We ran r2SCAN+SOC on Ta3ZrW2 [P4/mmm] (+3% uniaxial strain along [001]) and found that its electronic DOS in a window of about ±0.2 eV centered on the Fermi energy is 0.906 states/eV per atom, its strain energy is 8.744 meV per atom and its tension-positive uniaxial stress is 5.191 GPa. We ran DFT-LDA on eta-AuSn₄ [Ccce, orthorhombic] and found that its electronic DOS in a window of about ±0.2 eV centered on the Fermi energy is 0.446 states/eV per atom. We ran GGA-PBEsol on A15 Cr3Pt [Pm-3n] (at 3 GPa) and found that its electronic DOS in a window of about ±0.2 eV centered on the Fermi energy is 1.453 states/eV per atom. We ran vdW-DF on HfMoS₂Te₂ [P3m1, trigonal] and found that its electronic DOS in a window of about ±0.2 eV centered on the Fermi energy is 0.321 states/eV per atom. We ran DFT-LDA on TiCuGe [P4/nmm, tetragonal] (with the lattice vectors of ZrCuGe) and found that its electronic DOS in a window of about ±0.2 eV centered on the Fermi energy is 0.619 states/eV per atom. We ran DFT-LDA on yttrium monocarbide [R3̄m, rhombohedral] (with the lattice vectors of YB) and found that its electronic DOS in a window of about ±0.2 eV centered on the Fermi energy is 0.511 states/eV per atom and its ⟨vF⟩ is 4.493 10⁵ m/s. When Mg₄Rh₃Ir [R3̄m, rhombohedral] is calculated with revTPSS, the electronic DOS in a window of about ±0.2 eV centered on the Fermi energy is 0.683 states/eV per atom. We ran HSE on Sn₃S₄Te₂ [P3̄m1, trigonal] and found that its electronic DOS in a window of about ±0.2 eV centered on the Fermi energy is 0.244 states/eV per atom. When RbTaF₃ [Pm3̄m, cubic] (-2.25% (001) biaxial strain) is calculated with r²SCAN, the electronic DOS in a window of about ±0.2 eV centered on the Fermi energy is 1.008 states/eV per atom and the average in-plane stress (tensile positive) is -3.181 GPa. When copper(I) gallium oxide [I4̄2d, tetragonal] is calculated with r²SCAN, the electronic DOS in a window of about ±0.2 eV centered on the Fermi energy is 0.520 states/eV per atom and the total energy with respect to the R3̄m structure is 177.1 meV per atom. We ran GGA-PBEsol on Nb3Au [Pm-3n] (+1% biaxial strain in the (110) plane, other dimensions held) and found that its electronic DOS in a window of about ±0.2 eV centered on the Fermi energy is 1.425 states/eV per atom, its strain energy is 4.877 meV per atom and its average in-plane stress (tensile positive) is 4.227 GPa. We ran r²SCAN on CaY₃ [P6̄m2, hexagonal] and found that its electronic DOS in a window of about ±0.2 eV centered on the Fermi energy is 1.690 states/eV per atom, its ⟨vF⟩ is 1.432 10⁵ m/s, its free-carrier plasma energy averaged over all directions is 1.523 eV, its ωp (basal plane) is 1.753 eV, its c-axis Drude plasma frequency is 0.903 eV and its (ρλ)_avg over directions is 38.48 10⁻¹⁶ Ω m². We ran r2SCAN+D3(BJ) on MgCu₂Ga [P4/mmm, tetragonal] ([100], [001] shear strain component = +2.4%) and found that its electronic DOS in a window of about ±0.2 eV centered on the Fermi energy is 0.235 states/eV per atom, its ⟨vF⟩ is 11.31 10⁵ m/s, its strain energy is 1.839 meV per atom and its shear stress component is 1.806 GPa. We ran MS0 on IrPt₂ [I4/mmm, tetragonal] and found that its electronic DOS in a window of about ±0.2 eV centered on the Fermi energy is 1.607 states/eV per atom and its ⟨vF⟩ is 3.997 10⁵ m/s. When yttrium hypocarbide electride [R3̄m, rhombohedral] (+0.8% (0001) biaxial strain) is calculated with GGA-PBEsol, the electronic DOS in a window of about ±0.2 eV centered on the Fermi energy is 0.953 states/eV per atom, the ⟨vF⟩ is 2.197 10⁵ m/s, the strain energy is 1.687 meV per atom and the average in-plane stress (tensile positive) is 1.453 GPa. When ZnSb2 [Immm] is calculated with GGA-PBEsol, the electronic DOS in a window of about ±0.2 eV centered on the Fermi energy is 0.524 states/eV per atom. When Ca₂AuCuP₂ [P6̄m2, hexagonal] (+0.5% (101̄0) biaxial strain) is calculated with v2-sregTM, the electronic DOS in a window of about ±0.2 eV centered on the Fermi energy is 0.211 states/eV per atom. When Ba2PdAgC [P4/mmm] is calculated with HSE, the electronic DOS in a window of about ±0.2 eV centered on the Fermi energy is 0.436 states/eV per atom. When PtGaSi [P4/nmm, tetragonal] is calculated with HSE03+SOC, the electronic DOS in a window of about ±0.2 eV centered on the Fermi energy is 0.279 states/eV per atom. When MgIrSb [F4̄3m, cubic] is calculated with GGA-PBEsol, the electronic DOS in a window of about ±0.2 eV centered on the Fermi energy is 0.592 states/eV per atom, the ⟨vF⟩ is 6.904 10⁵ m/s, the Voigt–Reuss–Hill shear modulus is 39.12 GPa, the VRH Young's modulus is 105.9 GPa, the elastic stiffness coefficient c11 is 169.6 GPa and the elastic stiffness coefficient c12 is 95.66 GPa. We ran vdW-DF-C09 on ordered Sn₀.₃₇₅Ge₀.₆₂₅ [R3m, rhombohedral] and found that its electronic DOS in a window of about ±0.2 eV centered on the Fermi energy is 0.118 states/eV per atom. When delafossite PtCoO₂ ([11̄00], [112̄0] shear strain component = +3%) is calculated with GGA-PBEsol, the electronic DOS in a window of about ±0.2 eV centered on the Fermi energy is 0.179 states/eV per atom, the ⟨vF⟩ is 6.070 10⁵ m/s, the free-carrier plasma energy averaged over all directions is 4.619 eV, the (ρλ)_avg over directions is 20.64 10⁻¹⁶ Ω m², the strain energy is 2.873 meV per atom and the shear stress component is 3.123 GPa. When HfVCSi [Pmn2₁, orthorhombic] is calculated with GGA-PBEsol, the electronic DOS in a window of about ±0.2 eV centered on the Fermi energy is 0.613 states/eV per atom, the Voigt–Reuss–Hill shear modulus is 75.83 GPa, the VRH Young's modulus is 193.8 GPa, the Poisson's ratio (Hill) is 0.278, the isotropic aggregate VP is 5.405 km/s and the transverse sound velocity vt of the polycrystalline aggregate is 2.997 km/s. We ran r2SCAN+D3(BJ)-ATM on ScIr2RhB2 [Cmmm] and found that its electronic DOS in a window of about ±0.2 eV centered on the Fermi energy is 0.363 states/eV per atom.